crystal, space group, system, functional, VBM depth below vacuum [eV]
BaIn2Te2S2, Cccm, "(001) surface plane, terminated by half a plane of Ba over Te, from the bulk band edges", hybrid DFT (HSE06), 4.81